Computed values

Calculations on ScCu5Zn2 (P4/mmm) with r2SCAN meta-GGA yield a D(EF) of 0.42 per eV per atom.
With r²SCAN+rVV10, we obtain for C10H10N4 (P-1) a stiffness coefficient c45 of -7.0 GPa, a stiffness coefficient c46 of 2.6 GPa and a stiffness coefficient c56 of -0.5 GPa.